{"compound": "intermediate of the gas-phase ligand exchange YCp3 + Al(CH3)3 → Y(CH3)Cp2 + Al(CH3)2Cp", "system": "singlet, with both the old and the new bonds", "method": "ωB97X-D3(BJ)", "distance between the Y and C atoms whose bond is broken in the reaction [Å]": 2.70, "MBO of the Y–C bond that breaks in the reaction": 1.07, "distance between the Al and C atoms whose bond is broken in the reaction [Å]": 2.02, "MBO of the Al–C bond that breaks in the reaction": 0.81, "r(Y–C) for the bond made in the reaction [Å]": 2.64, "Y-C MBO (bond formed on reaction)": 0.38}